First-principles data

Calculations on nickel orthosilicate (Fd-3m, #227) (gap: HSE06, wavelength: 589, thickness: 500) with r2SCAN+U with independent particles and HSE06's gap, at 589 nm yield a refractive index at 589 nm (for photon energies below the direct gap) of 1.92 and a birefringence at 589 nm (if below the direct band gap) of 0.005.
Calculations on Ba8Cr7SbF40 (P1, #1) (gap: own, wavelength: 589, thickness: 500) with r2SCAN+U with independent particles and r2SCAN+U's gap, at 589 nm yield a refractive index at 589 nm (for photon energies below the direct gap) of 1.66 and a birefringence at 589 nm (if below the direct band gap) of 0.025.
Calculations on SrCu2GeS4 (P3_221, #154) (gap: HSE06, wavelength: 589, thickness: 500) with r2SCAN with independent particles and HSE06's gap, at 589 nm yield a refractive index at 589 nm (for photon energies below the direct gap) of 2.67 and a birefringence at 589 nm (if below the direct band gap) of 0.014.
With r2SCAN with independent particles and HSE06's gap, at 589 nm, we obtain for BaLa2ZnO5 (I4/mcm, #140) (gap: HSE06, wavelength: 589, thickness: 500) a refractive index at 589 nm (for photon energies below the direct gap) of 2.07 and a birefringence at 589 nm (if below the direct band gap) of 0.018.